| formula | system | theory | R(Si-Sn) in the transition-state geometry, new bond [Å] | R(H-Ge) in the transition-state geometry, new bond [Å] | R(Si-H) in the transition-state geometry, bond broken [Å] | minimum possible magnitude of the imaginary frequency at the saddle point [cm^-1] |
|---|---|---|---|---|---|---|
| clean Ge(001) 2×1 | reaction SiH3Cl(g) → SiH2Cl* + H* (dissociative adsorption; SiH2Cl goes to the Sn atom and H to the Ge atom) at neighbouring atoms of two dimers in one row (bare Ge and bare Sn), 2.56 nm² surface cell | r2SCAN+rVV10 | 2.87 | 1.75 | 1.73 | 129 |